First-principles data

| formula | symmetry | method | r2SCAN overall share of conduction-band-edge spins along a single axis [%] | r2SCAN VBM valley splitting [meV] |
|---|---|---|---|---|
| Sr3As4 | Fdd2, No. 43 | r2SCAN with spin-orbit coupling | 100 | 1 |